Calculated properties

the gas-phase oxidative addition Ir(hfac)(CO) + HI → IrH(hfac)I(CO) (hfac: hexafluoroacetylacetonate) was studied in PBE0-D3(BJ)//ωB97X-D3(BJ) (remark: the same calculation in ωB97M-V missed its lab check on transition metals' reaction enthalpies), where its 298 K reaction enthalpy equals -237.1 kJ mol⁻¹.